{"compound": "F-terminated Si0.5Ge0.5(100)-(2×1) with one F per dimer atom", "system": "etch step F2(g) → F (on a further Ge and a further Si) + F (on the site's neighbour Si), with the surface's Ge-Si parted (the first reaction of F2 near the Ge-Si dimer bond of (*Ge)(*Si)(*SiF)GeF), at a site with one Ge that starts bonded to F at 1.75, Si at 2.40, Si at 2.47 and Ge at 2.44 Å, 1.22 nm² cell", "method": "r2SCAN+rVV10", "remark": "one random arrangement of the alloy; the saddle may be that of another motion", "ZPE correction to the activation energy from the adsorbed state [eV]": -0.01, "ΔZPE (separated reactants → TS) [eV]": 0.01}
{"compound": "clean tetragonal SrTiO3(001) with SrO as the outermost layer", "system": "etch step CF3I(g) → CF3 (on 1 O and 2 Sr) + I (on 2 Sr), with the surface's Ti-O, Sr-O and Sr-O parted (CF3I breaking its C-I bond), surface unit cell of 1.21 nm²", "method": "r2SCAN+rVV10", "zero-point correction to the activation barrier from the adsorbed state [eV]": -0.04, "ΔZPE of the transition state relative to the separated reactants [eV]": -0.04, "zero-point energy correction to the pre-reaction adsorption energy [eV]": 0, "difference in zero-point vibrational energy between the product and the separated reactants [eV]": 0.06}
{"compound": "OH-terminated α-cristobalite SiO2(101) with 4.9 OH nm⁻² as single silanols", "system": "reaction La-O-H* + TiCl4 → La-O-TiCl3* + HCl (next cycle's ligand exchange; following O-H* + LaCp3 → O-La(C5H5)2* + CpH and then O-La(C5H5)2* + H2O → O-La(C5H5)(OH)* + CpH and then O-La(C5H5)(OH)* + H2O → O-La(OH)2* + CpH; the grafted La is bonded to two O and two OH of the surface), 1.63 nm² surface cell", "method": "r2SCAN+rVV10", "remark": "the starting surface has a lower form", "zero-point energy correction to the activation barrier from the adsorbed state [eV]": -0.13, "ΔZPE (separated reactants → transition state) [eV]": -0.07, "ZPE correction to E_ads (before reaction) [eV]": 0.07, "ZPE correction to the reaction energy from separated reactants to separated products [eV]": -0.07}
{"compound": "Si(100)-2×1 with the dangling bond of every dimer atom saturated by one Cl", "system": "etch step Cl(g) → Cl (on the site's own Si), with the surface's Ge-Si parted (the first reaction of Cl• near the Si-Si back bond of (*Ge)(*Si)SiCl2; once the site has reacted with 1 Cl2; Ge in place of one of the site's Si neighbours), 1.18 nm² supercell", "method": "r2SCAN+rVV10", "remark": "includes the strain of a crowded layer", "ZPE correction to the activation energy from the adsorbed state [eV]": 0.00}
{"compound": "surface-fluorinated monoclinic HfO2(-111) (F coverage: 18.3 atoms/nm²)", "system": "etch step *HfF4 + *O + HF(g) + HF(g) → *HfF4-F + *O-H + HF(g) (HF splitting its H-F bond over HfF4 and O, with a second HF as the proton's relay), one Hf at the site coordinated before the step to O at 1.96, 1.98 and 2.22 Å and F at 2.01, 2.05, 2.14 and 2.34 Å, 1.31 nm² simulation cell", "method": "r2SCAN+rVV10", "remark": "the surface is metastable, as it has a lower form", "zero-point correction to the activation barrier from the adsorbed state [eV]": -0.07, "ΔZPE of the transition state relative to the separated reactants [eV]": 0.09, "ZPE correction to the coadsorption energy of the two reactant molecules before reaction [eV]": 0.16, "ZPE correction to the reaction energy (separated reactants → separated products) [eV]": 0.11}
{"compound": "β-Si3N4(0001) with 6.0 NH2 and 6.0 NH per nm²", "system": "reaction N-H* + Al2Me6 → N-Al2Me5* + CH4 (first ligand exchange), 1.50 nm² cell", "method": "r2SCAN+rVV10", "zero-point energy correction to the activation barrier from the adsorbed state [eV]": -0.13, "ΔZPE (separated reactants → transition state) [eV]": -0.13, "ZPE correction to the reaction energy from separated reactants to separated products [eV]": -0.07}
{"compound": "otherwise clean Ge(001)-2×1", "system": "reaction SiHCl2* → SiHCl* + Cl* (decomposition of an adsorbed fragment; the group's Cl moves to a surface Ge atom that is bonded to its site, and its Si atom bonds to a surface Ge atom that is bonded to its site) at neighbouring atoms of two dimers in one row (Ge-SiHCl2 and Ge-H), 2.56 nm² cell", "method": "r2SCAN+rVV10", "remark": "the reference surface relaxed to a lower form", "ΔE_ZPE of activation [eV]": -0.02}
{"compound": "(100) surface of β-ZrF4 with one ZrF4 unit added", "system": "ligand transfer F* + CCl4 → Cl* + CFCl3, which hands Cl to the added Zr atom (originally bonded to 6 F), surface unit cell of 1.54 nm²", "method": "r2SCAN+rVV10", "remark": "the saddle may be that of another motion", "zero-point correction to the activation barrier from the adsorbed state [eV]": 0.00, "ΔZPE of the transition state relative to the separated reactants [eV]": 0.03}